Simulation summary

| Crystal | Case | Functional | Interatomic N-H distance in the activated complex (bond made by the reaction) [angstrom] | F-H separation at the saddle point (bond broken in the reaction) [angstrom] | Lower-bound estimate of the imaginary harmonic frequency at the transition state [1/cm] |
|---|---|---|---|---|---|
| TiN(111), with a full layer of NH in the places of the next N | etch step *NH + HF(g) → F (on 1 Ti) + *NH-H (HF splitting its H-F bond), 0.93 nm² cell | r2SCAN+rVV10 | 1.02 | 2.80 | 139 |